Simulation summary

Y substituting for La (site 1 of 2) in Ca3La3Sn4 (space group Amm2) (1 in 9) was studied in AM05, where its density of states within about 0.4 eV of the Fermi level equals 0.650 states/eV per atom. Within MS0, D022 VPt3 (space group I4/mmm) is found to have a density of states within about 0.4 eV of the Fermi level of 0.867 states/eV per atom, a spin polarisation near the Fermi level of 28.82 % and a largest spin moment on one atom of 1.315 μB. Measurements on VPt3 (phase not stated) find an ordered moment of 1 μB (for V, 1.7 K, atomically ordered).